Computed values

r²SCAN gives Ba2SrCaO8 (Immm, no. 71) an average distance from Ca to its 10 nearest neighbors of 2.603 Å.